NbAg<sub>4</sub> [I4/m, tetragonal] was studied in DFT (PBEsol), where its cell volume per atom equals 17 Å³ per atom.
Mo<sub>3</sub>AlNi<sub>2</sub> [P3m1, trigonal] was studied in r2SCAN+rVV10, where its enthalpy of formation equals 0.2 eV/atom.